Computed values

DFT-r2SCAN predicts that the (010) facet of LaScC (space group Pmmn, #59) (4.6 Å film) has a density of electronic states g(E) within roughly 0.2 eV on either side of the Fermi level of 1.026 states/eV per atom.